Computed values

crystal & symmetry & system & method & remark & result \\
\hline
GaN & - & V_{N}–Zn_{Ga} center, lowest-energy configuration for each charge state & DFT-HSE06 & not checked against measurements & relaxation volume (charge 0) -1.1 Å³; slope of the formation energy with tensile biaxial strain in the (001) plane (charge 0) 32 meV/%; slope of the formation energy with tensile strain under uniaxial stress along [100] (charge 0) 11 meV/% \\
4H-SiC & P63mc & As on Si's site next to Be on Si's site, in its lowest form at each charge & DFT-HSE06 & not checked against measurements & relaxation volume (charge -1, Fermi level at the valence band top) 0.8 Å³; relaxation volume (charge -1, Fermi level at the conduction band bottom) 0.4 Å³; slope of the formation energy with tensile biaxial strain in the (001) plane (charge -1, Fermi level at the valence band top) 11 meV/%; slope of the formation energy with tensile strain under uniaxial stress along [100] (charge -1, Fermi level at the valence band top) 4 meV/% \\
m-HfO2 & - & W_{Hf}–Si_{Hf} center, lowest-energy configuration for each charge state & DFT-r2SCAN & not checked against measurements & relaxation volume (charge +2, Fermi level at the valence band top) -7.0 Å³; relaxation volume (charge +2, Fermi level at the conduction band bottom) -5.3 Å³; slope of the formation energy with tensile biaxial strain in the (001) plane (charge +2, Fermi level at the valence band top) 191 meV/%; slope of the formation energy with tensile strain under uniaxial stress along [100] (charge +2, Fermi level at the valence band top) 79 meV/% \\
GaAs & - & Se_{As}–As_{Ga} center, lowest-energy configuration for each charge state & DD-r²SCAN & - & relaxation volume (charge +1, Fermi level at the valence band top) 11.9 Å³; relaxation volume (charge +1, Fermi level at the conduction band bottom) 30.1 Å³; slope of the formation energy with tensile biaxial strain in the (001) plane (charge +1, Fermi level at the valence band top) -64 meV/%; slope of the formation energy with tensile strain under uniaxial stress along [110] (charge +1, Fermi level at the valence band top, minimum over orientations) -79 meV/%; slope of the formation energy with tensile strain under uniaxial stress along [110] (charge +1, Fermi level at the valence band top, maximum over orientations) 17 meV/% \\
alpha-Al2O3 & - & Y_{Al}–Ca_{Al} center, lowest-energy configuration for each charge state & DFT-r2SCAN & not checked against measurements & relaxation volume (charge 0) 24.1 Å³ \\